* NiSi₂ (Fm3̄m, no. 225), H interstitial, at 1 bar H₂, assuming no compound formation: RPBE on rescaled r2SCAN geometries (remark: not checked against measurements) log₁₀ solubility of H (H/host atomic ratio) at 100 °C -25.4, log₁₀ solubility of H (H/host atomic ratio) at 400 °C -15.1, log₁₀ solubility of H (H/host atomic ratio) at 800 °C -10.3